| Compound | Symmetry | Method | Result |
|---|---|---|---|
| Gd2Zr2O7 | Fd-3m | HSE06, on the structure from r²SCAN | optical permittivity ε<sub>opt</sub> 4.19 |
| Ca3Zn3Ga2 | Cmcm | r2SCAN | bulk modulus B 48 GPa |
| LiSbF6 | R-3 | HSE06 with spin-orbit coupling where it matters, at 300 K | electron density-of-states effective mass (HSE06) 1.01 m₀ |
| Sc3Cu4Si4 | Immm | r2SCAN | electron-phonon resistivity at 300 K 16.6 μΩ-cm |